ordered Mg<sub>0.4</sub>Cd<sub>0.2</sub>Hg<sub>0.4</sub>Se (I-4m2), lattice fixed to that of Mg<sub>2</sub>CdHg<sub>2</sub>S<sub>5</sub>
functional: B3LYP
theoretical lowest direct band-gap energy E<sub>dir</sub>: 2.064 eV

magnesium cadmium tin oxide (MgCd<sub>2</sub>SnO<sub>4</sub>) (Amm2), -2% strain applied along the [010] axis
functional: optB86b-vdW
hole eff. mass (directional harmonic avg.): 0.569 m0

Ag4SrCS (P-6m2)
functional: DFT-PBE
density of states within about 0.2 eV of the Fermi energy: 0.226 states/eV per atom

cesium gadolinium molybdenum oxide (CsGdMo<sub>2</sub>O<sub>8</sub>) (Pccm)
functional: PBE+U
magnetic moment per atom: 0.58 Bohr magnetons per atom